Compound, Symmetry, Case, Functional, Remark, Result
Ca3CdTe4O16, P2, -, r2SCAN, -, formation energy from the elements -1.77 eV/atom
ordered GaTe0.75Se0.25, P63/mmc, -, r2SCAN+rVV10, -, D_calc 5.32 g/cm^3; ΔE vs. competing phases 15 meV/atom; E_coh 3.26 eV/atom
Al(PO3NH3)(SO4), P3, (11-20) surface, r2SCAN+rVV10, -, surface formation energy 0.85 J m⁻²
Ni2PtCu2Al5(110) slab, P4/mmm, -, r2SCAN, "on (110), nearest to Ni", r2SCAN H2(g) dissociative chemisorption barrier 0.19 eV
Zr3NiPt2In2Te, Imm2, -, PBEsol, -, G 61 GPa; Young's modulus E 160 GPa
La2Ir, R-3m, -, r2SCAN, -, atomic volume 32.9 Å³/atom
CuAlSn2P4, I-4, -, HSE06, -, calculated band gap 1.47 eV
Sc8Se3S4, C2/m, -, r2SCAN, -, formation energy from the elements -1.83 eV/atom
Ca3Ni2Ge2Se3, I4/mmm, -, r2SCAN+rVV10, -, atomic volume 21.4 Å³/atom
Be2GaPN4(112) slab, I-4, -, r2SCAN, may be polar, surface formation energy 2.69 J m⁻²
MgW2N4, R-3m, -, r2SCAN, -, formation energy from the elements -0.77 eV/atom
TiRh2Cu, P42/mmc, neutral Ti monovacancy, r2SCAN, -, ΔM_tot per vacancy 0.00 Bohr magnetons